Simulation summary

film of cubic beryllium sulfide (110) on orthorhombic magnesium orthosilicate (010) by r²SCAN+rVV10 => ideal work of separation 1.51 J/m2, smallest cross-interface atomic separation 1.59 Å, interfacial dipole energy 1.46 eV
tetragonal silver gallium sulfide (110)/tetragonal silver aluminum sulfide (110) heterostructure, coincidence cell 3 by r²SCAN+rVV10 (remark: this method missed its lab check) => E_v(AgGaS₂) - E_v(AgAlS₂) 0.26 eV, E_c(AgGaS₂) - E_c(AgAlS₂) -0.69 eV
film of D03 triiron silicide (110) on cubic chromium nitride (100) by r²SCAN+rVV10 => smallest cross-interface atomic separation 1.96 Å, interfacial dipole energy 0.92 eV
B in place of Si at the interface of Al(001) on Si(001), 1.69×10¹⁴ per cm² by r2SCAN (remark: a lone dopant may differ; an idealized interface; this method failed its lab check) => electron SBH 0.69 eV, Φ_Bp 0.09 eV
Re(0001) on CaMoO4(001) (scheelite structure) by r²SCAN+rVV10 (remark: the interface didn't stay intact; this method failed a lab check: a work of adhesion's change between two substrates) => ideal work of separation 1.40 J/m2, adhesion work (no more than twice the surface energy of the metal) 1.40 J/m2, contact angle (CA) 124 degrees
413 MAX phase AlTi₄N₃ (0001) on a rosiaite-type lead metaantimonate (112̄0) substrate by r²SCAN+rVV10 with HSE06 band edges (remark: this method failed a lab check: a barrier's change between two metals on one substrate) => n-SBH 0.26 eV, p-SBH 2.96 eV
film of rhombohedral indium fluoride (0001) on rhombohedral nickel titanate (0001) by r²SCAN+rVV10 => ideal work of separation 1.36 J/m2, smallest cross-interface atomic separation 1.99 Å, interfacial dipole energy 1.31 eV
film of antifluorite diiridium phosphide (110) on cubic lanthanum hafnate (110) by r²SCAN+rVV10 => smallest cross-interface atomic separation 2.08 Å, interfacial dipole energy 1.86 eV